First-principles data

With revPBE, we obtain for ZrSiO4 (Cmmm) a calculated Eg (direct) of 1.513 eV. Calculations on an ultrathin sheet of Mg₂SnBr₆ with GLLB-SC yield a calculated Eg (direct) of 4.945 eV. With DFT-LDA, we obtain for orthorhombic In₂AlAsSb₂ (Imm2) (pressurized to 1.5 GPa) a calculated Eg (direct) of 0.251 eV. With HSE06@PBE, we obtain for orthorhombic Li₂AgSb (Cmcm) a calculated Eg (direct) of 0.577 eV.